DFT results

Cd2Mg3S3Se2 (No. 160) by hybrid DFT (HSE06) -> computed smallest valence-to-conduction band gap at the same k-point 2.468 eV